{"compound": "Y2Zn16In", "space_group": "R3m", "method": "r²SCAN", "magnetic moment [μB/atom]": 0.0}
{"compound": "Rb₆BaHfNb₆O₂₁", "space_group": "R3", "method": "r²SCAN", "atomic volume [Å3/atom]": 14}
{"compound": "Li₄Cd₂P₂Se", "space_group": "P3̄m1", "method": "r²SCAN+D4", "ρ_calc [g/cc]": 3.91, "decomposition energy ΔEd (compound minus competing phases) [meV per atom]": 35}
{"compound": "ScCuAl4", "space_group": "P4/mmm", "method": "r²SCAN", "electron-phonon resistivity at 300 K [μΩ cm]": 10}
{"compound": "CsGaTe₂(0 1 0) surface", "space_group": "C2/c", "method": "r²SCAN+rVV10", "surface energy [J/m^2]": 0.2}
{"compound": "NiCu₄Al₅", "space_group": "C2/m", "method": "r²SCAN", "λ⟨ω²⟩ (r2SCAN) [meV²]": 154, "logarithmic moment ω_log of the Eliashberg spectral function at the r2SCAN level [meV]": 22.2}
{"compound": "Mg₂Ga₂(CN₂)₅", "space_group": "P1̄", "method": "r²SCANh", "computed smallest direct gap [eV]": 4.09, "ρ_calc [g/cc]": 3.08}
{"compound": "In₈Al", "space_group": "I4/mmm", "method": "r²SCAN", "formation energy per atom [eV atom⁻¹]": 0.1}